We ran DFT-PBEsol on WRuAg<sub>2</sub> intermetallic (space group Ama2) and found that its room-temperature resistivity is 85.0 μΩ·cm.